Computed values

low-density amorphous InGaZnO4 (mass density 4.75 g/cm³) containing an H_i defect, 168-atom sample no. 7 / HSE06 (relaxed in HSE06) (remark: a learned potential made the glass; the activation energy is too high, to judge by measurements) / activation energy for long-range migration out of the deepest trap site, charge +1: 1.66 eV